DFT results

Ta5NbC3 (P3m1)
functional: r²SCAN+D3(BJ)-ATM
formation energy: -0.71 eV/atom

La2MgBaO5 (#71)
functional: r²SCAN+D3(BJ)-ATM
formation energy: -3.36 eV/atom

Ag4Hg2Si2Te5Se3 (P1)
functional: MACE-MPA-0 (machine-learned potential)
formation energy: -0.19 eV/atom

K2CdGeS4 (I-4)
functional: r²SCAN+SOC
formation energy: -1.03 eV/atom

ZrC (#191)
functional: HSE06
formation energy: -0.16 eV/atom
expt.: ZrC (Fm-3m): formation enthalpy -196.65 kJ/mol (298 K)

AlZr2Hf (#123)
functional: rVV10
formation energy: -0.26 eV/atom

TiNbCN (I-4m2)
functional: vdW-DF3-opt1
formation energy: -1.28 eV/atom

CuInCa2P2 (#187)
functional: r²SCAN
formation energy: -0.60 eV/atom

CaAgAsS4 (#82)
functional: AM05
formation energy: -0.50 eV/atom

GaHf2N (#194)
functional: r²SCAN
formation energy: -1.22 eV/atom

Al2GaInSb4 (#12)
functional: PBEsol
formation energy: 0.02 eV/atom

GaAlPt4Fe4 (#10)
functional: PBEsol
formation energy: -0.34 eV/atom